Calculated properties

According to B1WC, F3 Fr1 Pb1 (R3c) has a theoretical maximum gap around the Fermi energy of 4.265 eV and a theoretical energy gap between occupied and unoccupied states of 4.265 eV.
At the rVV10 level, the (11-20) surface of Sr2YSbO6 (R-3) (11.7 Å film) shows a valence band maximum below the vacuum level of 5.9 eV.